DFT (PBE) run on hexagonal TaNbN2 (P-6, No. 174) (remark: doubtful) finished: DOS near EF (about ±0.4 eV) = 0.129 states/eV per atom
DFT (PBEsol) run on orthorhombic W2MoSi6 (C222, No. 21) (remark: without LO-TO splitting) finished: ω_max(Γ) = 421 cm-1
vdW-DF-C09 run on AgIn (Imma) finished: DOS near EF (about ±0.2 eV) = 0.327 states/eV per atom, average Fermi velocity = 10.68 10⁵ m/s
DFT (r2SCAN) run on tetragonal TlGaSeTe (P4mm, No. 99) finished: formation energy per atom = -0.1 eV per atom
SCAN run on WTi2VO8 (C222), +3.6% uniaxial strain along [010] finished: DOS near EF (about ±0.4 eV) = 0.379 states/eV per atom, electron spin polarization in an energy window around EF = 69.57 %, maximum atom-resolved spin moment = 1.970 Bohr magnetons
DFT (PBEsol) run on monoclinic MnFe4Co5 (P2/m, No. 10) (remark: doubtful) finished: DOS near EF (about ±0.2 eV) = 1.591 states/eV per atom, electron spin polarization in an energy window around EF = 28.03 %, maximum atom-resolved spin moment = 1.904 Bohr magnetons
PBE+D3(BJ) run on tetragonal InGa3P4 (P-4m2, No. 115) (remark: doubtful: it includes the strain energy of another functional's geometry) finished: formation energy per atom = -0.3 eV per atom
mBJ run on orthorhombic RuSbAs (Pmn21, No. 31) (remark: doubtful: the gap is so narrow that the bands may be inverted) finished: electron effective mass m* = 0.77 m_e
r2SCAN+D3(BJ) run on rhombohedral Ga3AlSb4 (R3m, No. 160), ε_[0001] = +1%, uniaxial finished: strain-induced change in total energy = 0.819 meV atom⁻¹, uniaxial stress (tension positive) = 1.008 GPa
DFT (PBEsol) run on cubic MoZn7 (Fm-3m, No. 225) finished: lattice parameter along the a axis = 7.658 Å, calculated density = 8.187 g/cc, average nearest-neighbor distance = 2.708 Å
DFT (PBE) run on trigonal WNb3Mo2C3 (P3m1, No. 156) finished: mean atomic volume = 13 Å3/atom
DFT (PBEsol) run on monoclinic Na4SnO3 (Cc, No. 9), -2.4% biaxial strain parallel to (100) finished: hole effective mass (harmonic mean over directions) = 1.966 m_e, strain-induced change in total energy = 4.623 meV atom⁻¹, direction-averaged in-plane stress σip (positive for tension) = -1.800 GPa